DFT results

MoBaS₄ (0 0 1) [I4₁/a, No. 88], film 8.1 angstroms in thickness by r2SCAN -> electron affinity 4.4 eV
CdPd₅As [P4/mmm, No. 123], neutral palladium-on-cadmium antisite, supercell of 28 atoms by LDA -> density of states within about 0.4 eV of the Fermi level 0.479 states/eV per atom